Crystal & Symmetry & Case & Functional & Theoretical smallest direct gap [eV] & observed \\
\hline
AgHF2 & R-3m & at 8 GPa & PW91 & 1.804 & - \\
orthorhombic SnSe₂ (stannic selenide) & #72 & - & GW (G0W0 from PBE) & 2.264 & SnSe2 (CdI2 type (C6), P-3m1): smallest direct gap = 1.62 eV (direct transition, optical absorption) \\
Na3VAs2Cl2 & Fmm2 & at 0.5 GPa & PBE & 0.323 & - \\
monoclinic ordered Ge₀.₅Si₀.₅O₂ & #5 & at 3 GPa & PBE0@PBE & 7.142 & - \\
cubic Cs₂AgInCl₆ (caesium silver indium chloride) & #225 & on the lattice of Cs2AgInBr6 & HSE06 & 2.774 & - \\
tetragonal Ba₂AlTaO₆ (barium aluminum tantalate) & #123 & - & GW (G0W0 from PBEsol) & 2.953 & - \\
rhombohedral ordered In₁.₅Ga₀.₅O₃ & #146 & +1.2% uniaxial strain along [0001] & HSE06@PBE & 2.693 & - \\
monoclinic ordered Hf₀.₅Zr₀.₅O₂ & #12 & +1% biaxial strain in the (010) plane, other dimensions held & PBEsol & 3.452 & - \\
4H-cadmium(II) telluride & #186 & - & HSEsol & 1.480 & CdTe (F-43m): band gap = 1.56 eV (bulk) \\
tetragonal ordered Si₀.₂₅Ge₀.₇₅ & #115 & - & HSE06 & 1.183 & - \\
orthorhombic Hf₂GeO₆ & #71 & - & PBE0 & 3.320 & - \\
rhombohedral ordered AgTa₀.₅Nb₀.₅O₃ & #146 & +2% biaxial strain in the (11-20) plane, other dimensions held & PBE & 2.225 & - \\